First-principles data

a-HfO₂ on a-In₃GaZn₂O₈, O atom (bonded to 1 Sn at 2.06 Å, 1 Zn at 2.22 Å and 2 In at 2.25 to 2.40 Å; bonded to the added Sn; 4.5 Å into the amorphous In3GaZn2O8 from the interface) at Sn on In's site with added H (charge +2; 4.4 Å into the amorphous In3GaZn2O8 from the interface) in a stack | HSE06 (remark: one small model of the interface) | ground-state intrinsic atomic orbital (IAO) charge on the oxygen atom: -0.93 e
amorphous Al2O3 on amorphous SiO2, O atom (bonded to 2 Si at 1.58 to 1.62 Å with an angle of 137°; 0.8 Å into the amorphous SiO2 from the interface) in a stack | HSE06 (remark: one small model of the interface) | ground-state intrinsic atomic orbital (IAO) charge on the oxygen atom: -0.88 e
SiO₂ on (001) silicon (model 2), O atom (bonded to 2 Si at 1.59 to 1.84 Å with an angle of 90°; 0.0 Å from the defect's centre; 2.6 Å into the amorphous SiO2 from the interface) at an O dangling bond (backed by one Si) (charge -1; 2.6 Å into the amorphous SiO2 from the interface) in a stack | HSE06 (remark: one small model of the interface) | ground-state intrinsic atomic orbital (IAO) charge on the oxygen atom: -0.98 e
crystalline Ge(001) with a nitrided GeO₂ overlayer, O atom (bonded to 2 Ge at 1.75 to 1.76 Å with an angle of 120°; 5.0 Å into the amorphous GeO2 from the interface) in a stack | HSE06 (remark: one small model of the interface) | ground-state intrinsic atomic orbital (IAO) charge on the oxygen atom: -0.84 e
a-La₂O₃ on a-SiO₂, O atom (bonded to 2 Si at 1.59 to 1.60 Å with an angle of 148°; 5.6 Å into the amorphous SiO2 from the interface) in a stack | HSE06 (remark: one small model of the interface) | ground-state intrinsic atomic orbital (IAO) charge on the oxygen atom: -0.91 e
model 2 of an amorphous SiO₂ film on amorphous InGaZnO₄, O atom (bonded to 2 Ga at 1.93 to 1.99 Å and 2 Zn at 2.11 Å; 3.9 Å from the defect's centre; 3.9 Å into the amorphous InGaZnO4 from the interface) at N on O's site with added H (charge 0; 0.6 Å into the amorphous InGaZnO4 from the interface) in a stack | HSE06 (remark: one small model of the interface) | ground-state intrinsic atomic orbital (IAO) charge on the oxygen atom: -0.96 e
HfSiO₄/Si(001) stack, O atom (bonded to 2 Si at 1.64 to 1.65 Å with an angle of 141°; 0.1 Å into the Si from the interface) in a stack | HSE06 (remark: one small model of the interface) | ground-state intrinsic atomic orbital (IAO) charge on the oxygen atom: -0.90 e
Al₂O₃/In₀.₅Ga₀.₅As(001) stack (cation-terminated substrate), O atom (bonded to 2 Al at 1.78 to 1.90 Å and 1 In at 2.05 Å; 4.7 Å from the defect's centre; 1.4 Å into the amorphous Al2O3 from the interface) at an O vacancy (charge 0; 4.5 Å into the amorphous Al2O3 from the interface) in a stack | HSE06 (remark: one small model of the interface; the alloy is an ordered stand-in) | ground-state intrinsic atomic orbital (IAO) charge on the oxygen atom: -0.87 e
amorphous Y2O3 on amorphous SiO2, O atom (bonded to 2 Si at 1.60 Å with an angle of 138°; 6.1 Å into the amorphous SiO2 from the interface) in a stack | HSE06 (remark: one small model of the interface) | ground-state intrinsic atomic orbital (IAO) charge on the oxygen atom: -0.91 e
monolayer MoS₂ capped with amorphous HfO₂, O atom (bonded to 1 H at 0.98 Å and 2 Hf at 2.11 to 2.12 Å; bonded to the added H; 6.4 Å into the amorphous HfO2 from the interface) at interstitial H (charge +1; 5.9 Å into the amorphous HfO2 from the interface) in a stack | HSE06 on HSE06+D3(BJ) geometries (remark: one small model of the interface) | ground-state intrinsic atomic orbital (IAO) charge on the oxygen atom: -0.76 e
m-HfO₂(001)/a-SiO₂ heterostructure, O atom (bonded to 1 Si at 1.59 Å and 1 Hf at 1.99 Å with an angle of 130°; bonded to the added Hf; 1.9 Å into the amorphous SiO2 from the interface) at interstitial Hf (charge +4; 1.4 Å into the amorphous SiO2 from the interface) in a stack | HSE06 (remark: one small model of the interface; includes a wider rearrangement of the stack; atoms move off their sites) | ground-state intrinsic atomic orbital (IAO) charge on the oxygen atom: -0.85 e
film of SiO₂ on (001) Si₀.₇₅Ge₀.₂₅ fully strained to Si, O atom (bonded to 2 Si at 1.59 to 1.74 Å with an angle of 125°; 3.4 Å from the defect's centre; 1.4 Å into the amorphous SiO2 from the interface) at an O vacancy with added F (charge -1; 3.8 Å into the amorphous SiO2 from the interface) in a stack | HSE06 (remark: one small model of the interface; the alloy is an ordered stand-in) | ground-state intrinsic atomic orbital (IAO) charge on the oxygen atom: -0.91 e
amorphous HfO2 on amorphous InGaZnO4, O atom (bonded to 1 H at 0.97 Å, 1 Ga at 2.04 Å and 1 Hf at 2.27 Å; bonded to the added H; 0.4 Å into the amorphous InGaZnO4 from the interface) at interstitial H (charge +1; 0.5 Å into the amorphous HfO2 from the interface) in a stack | HSE06 (remark: one small model of the interface) | ground-state intrinsic atomic orbital (IAO) charge on the oxygen atom: -0.77 e
a-ZrO₂ on a-Al₂O₃, O atom (bonded to 2 Al at 1.86 to 1.92 Å and 2 Zr at 2.16 to 2.25 Å; 0.2 Å into the amorphous ZrO2 from the interface) in a stack | HSE06 (remark: one small model of the interface) | ground-state intrinsic atomic orbital (IAO) charge on the oxygen atom: -0.84 e
orthorhombic Hf₀.₅Zr₀.₅O₂(100) film on an amorphous SiO₂ substrate, O atom (bonded to 1 Zr at 1.89 Å and 1 Hf at 1.94 Å with an angle of 124°; 5.1 Å from the defect's centre; 0.1 Å into the orthorhombic Hf0.5Zr0.5O2 from the interface) at an O vacancy (charge 0; 0.7 Å into the amorphous SiO2 from the interface) in a stack | HSE06 (remark: one small model of the interface; the alloy is an ordered stand-in; atoms move off their sites) | ground-state intrinsic atomic orbital (IAO) charge on the oxygen atom: -0.66 e
film of SiO₂ on (001) Si₀.₅Ge₀.₅ fully strained to Si, O atom (bonded to 2 Si at 1.61 Å with an angle of 144°; 5.7 Å into the amorphous SiO2 from the interface) in a stack | HSE06 (remark: one small model of the interface; the alloy is an ordered stand-in) | ground-state intrinsic atomic orbital (IAO) charge on the oxygen atom: -0.93 e